Calculated properties

Within PBEsol, monoclinic Sc4Cu4Hf4AsS15 [Pm] is found to have a calculated energy gap between occupied and unoccupied states of 0.000 eV. trigonal scandium(III) sulfide [P-3m1] was studied in rMS-RPBEl, where its electron band mass equals 0.73 mₑ. the hexagonal Sr2Au2PAs(11-20) surface [P-6m2] (11.0 Å thick film) was studied in TASK, where its calculated energy band gap equals 0.51 eV. Within r2SCAN, Ga_Be in orthorhombic CsBeCuS2 [Cmme] (1 in every 8 substituted) is found to have an energy of substitution of 2.24 eV. Within HSE06, the orthorhombic Rb2CuVS4(010) surface [Fddd] (9.9 Å thick film) is found to have a calculated energy band gap of 1.47 eV. the orthorhombic CsYHgSe3(110) surface [Cmcm] (4.1 Å thick film) was studied in HSE06, where its ionization potential (IP) equals 5.37 eV. Within HSE06, the rhombohedral V2ZnN(11-20) surface [R-3m] (5.7 Å thick film) is found to have a work function φ of 3.58 eV. orthorhombic Sc6Ir5 [Immm] was studied in r2SCAN, where its mean atomic volume equals 17.8 Å^3/atom.